## K3NaH2O2Cl2 (Pm)
r²SCAN+D3(BJ) results
electron effective mass m*: 0.47 m0

## Al4N3P (Pm)
DFT-LDA results
electron effective mass m*: 0.26 m0

## InGaY<sub>2</sub>N<sub>4</sub> (No. 160)
r²SCAN+rVV10+SOC results
electron effective mass m*: 0.16 m0

## Ra<sub>2</sub>ScBiO<sub>6</sub> (No. 225)
v2-sregTM results
remark: doubtful
electron effective mass m*: 0.38 m0